Computed values

Q: What does r2SCAN + SOC give for CuSbOS (P4/nmm)?
A: The VB spin splitting is 0.00 meV, the linear-in-k valence-band spin-splitting parameter is 0.00 eV Å, the spin-splitting energy ΔE (CB) is 0.00 meV and the SOC-induced spin-splitting parameter α (conduction band) is 0.00 eV Å.

Task: estimate the r2SCAN + SOC result for rhombohedral K₃AgMgCl₆ (R3̄m).
Answer: VB spin splitting 0.00 meV, linear-in-k valence-band spin-splitting parameter 0.00 eV Å, spin-splitting energy ΔE (CB) 0.00 meV and SOC-induced spin-splitting parameter α (conduction band) 0.00 eV Å

Task: estimate the r2SCAN + SOC result for Rb3Y2InO6 (C2/m).
Answer: VB spin splitting 0.00 meV, linear-in-k valence-band spin-splitting parameter 0.00 eV Å, spin-splitting energy ΔE (CB) 0.00 meV and SOC-induced spin-splitting parameter α (conduction band) 0.00 eV Å

Task: estimate the r2SCAN + SOC result for triclinic CsAg₂NbBr₈ (P1̄).
Answer: VB spin splitting 0.00 meV, linear-in-k valence-band spin-splitting parameter 0.00 eV Å, spin-splitting energy ΔE (CB) 0.00 meV and SOC-induced spin-splitting parameter α (conduction band) 0.00 eV Å

Task: estimate the r2SCAN + SOC result for orthorhombic Tl₂HgCl₃F (Immm).
Answer: VB spin splitting 0.00 meV, linear-in-k valence-band spin-splitting parameter 0.00 eV Å, spin-splitting energy ΔE (CB) 0.00 meV and SOC-induced spin-splitting parameter α (conduction band) 0.00 eV Å

Task: estimate the r2SCAN + SOC result for monoclinic silicon disulfide (P2₁/c).
Answer: VB spin splitting 0.00 meV, linear-in-k valence-band spin-splitting parameter 0.00 eV Å, spin-splitting energy ΔE (CB) 0.00 meV and SOC-induced spin-splitting parameter α (conduction band) 0.00 eV Å

Task: estimate the r2SCAN + SOC result for RbCu(BF4)2 (R-3).
Answer: VB spin splitting 0.00 meV, linear-in-k valence-band spin-splitting parameter 0.00 eV Å, spin-splitting energy ΔE (CB) 0.00 meV and SOC-induced spin-splitting parameter α (conduction band) 0.00 eV Å

Q: What does r2SCAN + SOC give for monoclinic CsHgBr₂F (P2₁/m)?
A: The VB spin splitting is 0.00 meV, the linear-in-k valence-band spin-splitting parameter is 0.00 eV Å, the spin-splitting energy ΔE (CB) is 0.00 meV and the SOC-induced spin-splitting parameter α (conduction band) is 0.00 eV Å.

Q: What does r2SCAN + SOC give for monoclinic C₁₁H₁₄BCoF₄ (Cc)?
A: The VB spin splitting is 0.00 meV and the spin-splitting energy ΔE (CB) is 0.00 meV.

Q: What does r2SCAN + SOC give for Cd3TeO6 (R-3)?
A: The VB spin splitting is 0.00 meV, the linear-in-k valence-band spin-splitting parameter is 0.00 eV Å, the spin-splitting energy ΔE (CB) is 0.00 meV and the SOC-induced spin-splitting parameter α (conduction band) is 0.00 eV Å.

Task: estimate the r2SCAN + SOC result for monoclinic KAgZrTe₃ (P2₁/m).
Answer: VB spin splitting 0.00 meV, linear-in-k valence-band spin-splitting parameter 0.00 eV Å, spin-splitting energy ΔE (CB) 0.00 meV and SOC-induced spin-splitting parameter α (conduction band) 0.00 eV Å

Task: estimate the r2SCAN + SOC result for anti-Ruddlesden-Popper Ba4Sb2O (I4/mmm).
Answer: VB spin splitting 0.00 meV, linear-in-k valence-band spin-splitting parameter 0.00 eV Å, spin-splitting energy ΔE (CB) 0.00 meV and SOC-induced spin-splitting parameter α (conduction band) 0.00 eV Å

Task: estimate the r2SCAN + SOC result for orthorhombic MgInGaS₄ (Imma).
Answer: VB spin splitting 0.00 meV, linear-in-k valence-band spin-splitting parameter 0.00 eV Å, spin-splitting energy ΔE (CB) 0.00 meV and SOC-induced spin-splitting parameter α (conduction band) 0.00 eV Å

Task: estimate the r2SCAN + SOC result for cubic KNa₂Bi (Fm3̄m).
Answer: VB spin splitting 0.00 meV, linear-in-k valence-band spin-splitting parameter 0.00 eV Å, spin-splitting energy ΔE (CB) 0.00 meV and SOC-induced spin-splitting parameter α (conduction band) 0.00 eV Å

Task: estimate the r2SCAN + SOC result for trigonal Rb₂Sn₂Ge₂O₇ (P3̄m1).
Answer: VB spin splitting 0.00 meV, linear-in-k valence-band spin-splitting parameter 0.00 eV Å, spin-splitting energy ΔE (CB) 0.00 meV and SOC-induced spin-splitting parameter α (conduction band) 0.00 eV Å

Task: estimate the r2SCAN + SOC result for C9H3F5O2 (P-1).
Answer: VB spin splitting 0.00 meV, linear-in-k valence-band spin-splitting parameter 0.00 eV Å, spin-splitting energy ΔE (CB) 0.00 meV and SOC-induced spin-splitting parameter α (conduction band) 0.00 eV Å

Q: What does r2SCAN + SOC give for KCaAs (P4/nmm)?
A: The VB spin splitting is 0.00 meV, the linear-in-k valence-band spin-splitting parameter is 0.00 eV Å, the spin-splitting energy ΔE (CB) is 0.00 meV and the SOC-induced spin-splitting parameter α (conduction band) is 0.00 eV Å.

Q: What does r2SCAN + SOC give for monoclinic BaYGaS₄ (P2₁/m)?
A: The VB spin splitting is 0.00 meV, the linear-in-k valence-band spin-splitting parameter is 0.00 eV Å, the spin-splitting energy ΔE (CB) is 0.00 meV and the SOC-induced spin-splitting parameter α (conduction band) is 0.00 eV Å.

Q: What does r2SCAN + SOC give for C13H12O4 (P21)?
A: The VB spin splitting is 0.00 meV and the spin-splitting energy ΔE (CB) is 0.00 meV.

Task: estimate the r2SCAN + SOC result for triclinic (N₂H₆)(BF₄)₂ (P1̄).
Answer: VB spin splitting 0.00 meV, linear-in-k valence-band spin-splitting parameter 0.00 eV Å, spin-splitting energy ΔE (CB) 0.00 meV and SOC-induced spin-splitting parameter α (conduction band) 0.00 eV Å

Task: estimate the r2SCAN + SOC result for triclinic KSiSe₃ (P1̄).
Answer: VB spin splitting 0.00 meV, linear-in-k valence-band spin-splitting parameter 0.00 eV Å, spin-splitting energy ΔE (CB) 0.00 meV and SOC-induced spin-splitting parameter α (conduction band) 0.00 eV Å

Task: estimate the r2SCAN + SOC result for tetragonal YBiCu₂O₂S₂ (P4mm).
Answer: VB spin splitting 7 meV, spin-splitting energy ΔE (CB) 9 meV and SOC-induced spin-splitting parameter α (conduction band) 0.35 eV Å

Q: What does r2SCAN + SOC give for columbite-type magnesium metavanadate?
A: The VB spin splitting is 0.00 meV, the linear-in-k valence-band spin-splitting parameter is 0.00 eV Å, the spin-splitting energy ΔE (CB) is 0.00 meV and the SOC-induced spin-splitting parameter α (conduction band) is 0.00 eV Å.

Q: What does r2SCAN + SOC give for Ca2TeS (P63/mmc)?
A: The VB spin splitting is 0.00 meV, the linear-in-k valence-band spin-splitting parameter is 0.00 eV Å, the spin-splitting energy ΔE (CB) is 0.00 meV and the SOC-induced spin-splitting parameter α (conduction band) is 0.00 eV Å.

Task: estimate the r2SCAN + SOC result for rhombohedral cesium nonachlorodithallate(III) (R3̄c).
Answer: VB spin splitting 0.00 meV, linear-in-k valence-band spin-splitting parameter 0.00 eV Å, spin-splitting energy ΔE (CB) 0.00 meV and SOC-induced spin-splitting parameter α (conduction band) 0.00 eV Å

Q: What does r2SCAN + SOC give for C10H15NO2S (P21)?
A: The VB spin splitting is 0.00 meV and the spin-splitting energy ΔE (CB) is 0.00 meV.

Q: What does r2SCAN + SOC give for tetragonal NaBiCd₂O₄ (I4̄m2)?
A: The VB spin splitting is 0.00 meV, the spin-splitting energy ΔE (CB) is 11 meV and the SOC-induced spin-splitting parameter α (conduction band) is 0.26 eV Å.

Q: What does r2SCAN + SOC give for monoclinic calcium oxalate (C2/m)?
A: The VB spin splitting is 0.00 meV, the linear-in-k valence-band spin-splitting parameter is 0.00 eV Å, the spin-splitting energy ΔE (CB) is 0.00 meV and the SOC-induced spin-splitting parameter α (conduction band) is 0.00 eV Å.

Task: estimate the r2SCAN + SOC result for cubic AgBi₅Te₈ (F4̄3m).
Answer: VB spin splitting 39 meV, spin-splitting energy ΔE (CB) 260 meV and SOC-induced spin-splitting parameter α (conduction band) 1.9 eV Å

Q: What does r2SCAN + SOC give for cubic perovskite lanthanum gallate?
A: The VB spin splitting is 0.00 meV, the linear-in-k valence-band spin-splitting parameter is 0.00 eV Å, the spin-splitting energy ΔE (CB) is 0.00 meV and the SOC-induced spin-splitting parameter α (conduction band) is 0.00 eV Å.

Q: What does r2SCAN + SOC give for tetragonal Cs₂PaSeI₅ (I4mm)?
A: The VB spin splitting is 0.00 meV, the linear-in-k valence-band spin-splitting parameter is 0.08 eV Å, the spin-splitting energy ΔE (CB) is 9 meV and the SOC-induced spin-splitting parameter α (conduction band) is 0.05 eV Å.

Q: What does r2SCAN + SOC give for C10H12ClNO2 (P-1)?
A: The VB spin splitting is 0.00 meV, the linear-in-k valence-band spin-splitting parameter is 0.00 eV Å, the spin-splitting energy ΔE (CB) is 0.00 meV and the SOC-induced spin-splitting parameter α (conduction band) is 0.00 eV Å.